## hcp La [P63/mmc], (10-10) surface, 12.7 Å film
revPBE+D3(BJ) results
mean density of states in a window of roughly ±0.2 eV centred on E_F: 1.695 states/eV per atom